In3AlNSb3 (space group Amm2) | PBEsol | bulk modulus B 53 GPa
YInSe2 (yttrium indium selenide) (space group No. 166) | PBEsol | bulk modulus B 43 GPa
Pd2AuSbSn (space group P3m1) | MACE-MPA-0 (machine-learned potential) | bulk modulus B 97 GPa
SrCaY4Ag4Au2 (space group Imm2) | PBEsol | bulk modulus B 64 GPa